Simulation summary

crystal  system  theory  remark  result
non-polar orthorhombic (Pbcn) HfO2 with In on 6.25% of the cation sites and Ta on 6.25% of the cation sites  stress-free, one quasi-random Hf28In2Ta2O64 cell  HSE06 on r²SCAN+rVV10 geometries  not checked against measurements  highest occupied electronic level measured from that of the polar Pca2_1 structure, with energies lined up at the anions -0.35 eV; CBM relative to the polar Pca21 phase's CBM, anion-aligned 0.14 eV
Si$_3$N$_4$(10$\bar{1}$0) (β phase, NH$_2$: 4.5 nm⁻², NH: 4.5 nm⁻²)  Cl atom (in Cl3Hf; bonded to Hf; accepting an H bond from N; one of 2 alike) of the adsorbed product of the step N-H* + HfCl4 → N-HfCl3* + HCl, coverage 0.76 per nm²  r²SCAN+rVV10  the product may have lower forms  internuclear distance of the chlorine-hafnium bond 2.46 angstrom; hydrogen-bond distance to the H of the donor N–H group 2.35 angstrom; vertical offset Δz from the highest non-H atom of the pre-adsorption surface 0.7 angstrom
amorphous HfO$_2$ with 6.7 OH/nm²  3-hexyne adsorbed, 1.19 nm² cell, gas at 10 Pa  transition-state theory on ωB97M-V//r²SCAN+rVV10  not checked against measurements; one patch of a glass that a learned potential made  log₁₀ of the equilibrium fractional surface coverage of the undissociated molecule at 250 °C, reactions excluded -3.6
bare Mo(110)  O atom (bonded to H and C, and to Mo of the surface) of intact adsorbed EtCOOH, coverage 0.89 per nm²  PBEsol ΔSCF on r²SCAN+rVV10 geometries  not checked against measurements  core-level O 1s binding-energy shift (relative to O bonded to H and C in gaseous EtCOOH, after adding the adsorbate-free surface's work function) -1.75 eV
fluorine incorporated in place of oxygen in an amorphous In-Ga-O network (In-to-Ga ratio of 1 to 1)  at an O site originally bonded to Ga at 1.83 Å, In at 2.09 Å, In at 2.10 Å  HISS  a learned potential made the glass; not checked against measurements; one site in one model; the ion has left its site, so it's more like an interstitial near a neutral vacancy  E$_{CBM}$ - E(+/−) -0.37 eV
α-cristobalite SiO$_2$(101) with 4.9 single Si-OH groups per nm²  reaction O-Zr(NMe2)3* + H2O + H2O → O-Zr(NMe2)2(OH)* + HNMe2 + H2O (co-reactant's ligand exchange; following O-H* + Zr(NMe2)4 → O-Zr(NMe2)3* + HNMe2; the grafted Zr is bonded to one O and one OH of the surface), 1.63 nm² cell  r²SCAN+rVV10  -  ΔE$_{ZPE}$ of the intrinsic activation barrier (adsorbed state → TS) -0.14 eV; zero-point vibrational contribution to the energy of the activated complex, relative to the separated reactants 0.08 eV; zero-point correction to the co-adsorption energy of both molecules before reaction 0.22 eV; ΔZPE of reaction (separated reactants → separated products) 0.10 eV
a-InGaZnO$_4$ (cooling rate 3 K/ps)  O atom (bonded to 3 In; 3.84 Å from the defect) at an O vacancy holding two H (charge 0; as two H on metals; the missing O was bonded to 1 In, 1 Ga and 2 Zn; nearest metals Ga at 1.9 Å, Zn at 2.2 Å, In at 2.4 Å, Zn at 2.5 Å and Ga at 3.5 Å)  HSE06 on r²SCAN geometries  such values missed their lab check; a learned potential made the glass  ¹⁷O quadrupole coupling constant (C_Q) 3.78 MHz
COS on p(2×2)-O/Ru(0001), 0.25 ML O in hcp hollows  coverage 0.99 per nm², intact  rev-vdW-DF2  partly dissociated, with a bond stretched by over 18%; at best metastable, as a reacted form is lower in r2SCAN+rVV10  length of the shortest adsorbate-to-surface C-Ru bond 2.03 angstrom
gas-phase dissociation SiH2(NHMe2) → SiH(NHMe2) + H  -  PBE0-D3(BJ)//ωB97X-D3(BJ)  not checked against measurements  bond cleavage energy at 0 K 3.18 eV
interstitial O in a stack of monoclinic HfO2(001) between Ti3AlC(001) electrodes  1.9 Å from the electrode's outer plane at interface 1, 7.5×10¹³ per cm²  LAK  one site in one model; not checked against measurements  defect formation energy at the electrode Fermi level, referenced to O$_2$ molecules -5.55 eV
OH- and H-passivated Si(100)-2×1 (one of each per dimer, OH lining one side of the row and H the other)  surface O atom (bonded to H and Si, and to Al of the adsorbate; donating an H bond to O; 0.1 Å below the adsorbate-free surface's top heavy atom) beside intact adsorbed AlCl3, coverage 0.85 per nm²  r²SCAN+rVV10  -  internuclear distance of the oxygen-hydrogen bond 0.99 angstrom; internuclear distance of the oxygen-silicon bond 1.75 angstrom; oxygen–aluminum bond distance to the adsorbate 1.84 angstrom; H-bond distance between its own H and the accepting O atom 1.78 angstrom
Si0.5Ge0.5(100)-(2×1), with one H on each dimer atom  BCl3 adsorbed, 1.22 nm² cell  r²SCAN+rVV10  one random arrangement of the alloy  difference in cell dipole moment, after minus before adsorption (positive if its positive end points outward) 0.01 e Å; zero-point energy correction to the adsorption energy 0.01 eV; molar entropy of adsorption (harmonic) at 250 °C and 1 bar -138 J/(mol K)